Computed values

r²SCAN run on iron cobalt silicide (FeCo2Si5) (R-3m), treated as non-magnetic finished: mass per unit volume = 5.43 g cm⁻³, atomization energy per atom = 4.99 eV/atom, electronic density of states at the Fermi level N(EF) = 0.371 per eV per atom